Simulation summary

According to HSE06 on r2SCAN geometries, a Ga atom (bonded to 4 O; 3.55 Å from the defect) (the higher in coupling of 2 such) at interstitial H (charge +1; as a hydroxyl; nearest metals Zn at 2.4 Å, In at 2.7 Å, Zn at 2.9 Å, Ga at 3.0 Å and Zn at 3.0 Å) in a-InGaZnO4 model prepared by cooling at 3 K/ps (remark: such values missed their lab check; a learned potential made the glass; includes a lasting rearrangement of the glass) has a ⁷¹Ga QCC (C_Q) of 23.6 MHz.